Simulation summary

| compound | space group | case | theory | remark | result |
|---|---|---|---|---|---|
| Cd1 Cu3 | Pm-3m | with the lattice vectors of Au3Cd | N12-SX | doubtful | average Fermi velocity 14.42 10⁵ m/s |
| ZnYGaSn | Pmmm | - | WC | doubtful | average Fermi velocity 6.463 10⁵ m/s |
| Ag3 Ga1 | Pm-3m | - | OFR2 | doubtful | average Fermi velocity 11.54 10⁵ m/s |
| Pb1 Ru1 | Pm-3m | - | PBEsol | - | average Fermi velocity 5.014 10⁵ m/s |
| LaTi2Zn | P4/mmm | - | optB88-vdW | - | average Fermi velocity 2.629 10⁵ m/s |
| Cu1 La1 Y2 | P4mm | - | AM05 | doubtful | average Fermi velocity 2.382 10⁵ m/s |
| BaRuTe | P-6m2 | - | N12 | doubtful | average Fermi velocity 2.812 10⁵ m/s |
| indium bismuthide (InBi) | P4/nmm | +2.4% biaxial strain parallel to (001), zero out-of-plane strain | PBEsol | - | average Fermi velocity 6.273 10⁵ m/s; E_strain 10.67 meV/atom; mean biaxial stress (tension positive) 2.291 GPa |
| La2YGa | P4/mmm | - | HSE12+SOC | - | average Fermi velocity 3.981 10⁵ m/s |
| In1 Sn1 Zn2 | Fm-3m | - | AM05 | doubtful | average Fermi velocity 9.956 10⁵ m/s |
| Ag1 Ga2 V1 | P4/mmm | - | AM05 | doubtful | average Fermi velocity 4.041 10⁵ m/s |
| Ga3 Mg1 | Pm-3m | - | r2SCAN | doubtful | average Fermi velocity 12.70 10⁵ m/s |
| In3 Mg1 | Pm-3m | - | mBEEF | doubtful | average Fermi velocity 13.12 10⁵ m/s |
| Sr2CaAu | P4mm | - | r2SCAN | doubtful | average Fermi velocity 3.730 10⁵ m/s |
| Al3Zr | P4/mmm | - | LDA | doubtful | average Fermi velocity 4.565 10⁵ m/s |
| Hf2ZnCd | P4/mmm | - | HSE06 | - | average Fermi velocity 4.474 10⁵ m/s |
| Pt1 Ru1 Sc2 | P4/mmm | - | HSE06 | doubtful | average Fermi velocity 6.810 10⁵ m/s |
| Pt1 Te3 | P4/mmm | - | PBEsol | doubtful | average Fermi velocity 9.903 10⁵ m/s |
| Ag1 Ga2 Ge1 | P4/mmm | - | PBEsol | doubtful | average Fermi velocity 11.30 10⁵ m/s |
| Cu1 Ga2 Pd1 | P4/mmm | with the lattice vectors of PdCuAl2 | r2SCAN | doubtful | average Fermi velocity 11.51 10⁵ m/s |
| Au2CuZn | P4/mmm | - | PBEsol+SOC | doubtful | average Fermi velocity 10.90 10⁵ m/s |
| Pd1 Zr1 | P4/nmm | with the lattice vectors of TaPd | r2SCAN | doubtful | average Fermi velocity 3.666 10⁵ m/s |
| Mg3Ca | Pm-3m | on the lattice of Mg3Y | r2SCAN | doubtful | average Fermi velocity 7.859 10⁵ m/s |
| Ca1 Ga1 Sr1 Zn1 | F-43m | - | HSE06 | doubtful | average Fermi velocity 7.459 10⁵ m/s |